| Formula | Symmetry | Method | Remark | Formation energy referenced to the P63mc phases of MgSe and CaSe [meV atom⁻¹] |
|---|---|---|---|---|
| CaMgSe2 | C2/m | DFT (LDA) | doubtful: the cell and its end members may not have kept one structure | 27.57 |